Computed values

compound	space group	theory	formation energy [eV/atom]
PbAlF5	C2/c	r²SCAN	-3.29